First-principles data

formula, space group, system, method, computed largest spacing between adjacent energy levels near the Fermi level [eV], computed E_gap (HOMO-LUMO) [eV]
ThPdSn, F-43m, "As substituting for Sn, 25% As", GGA-PBEsol, 0.228, 0.000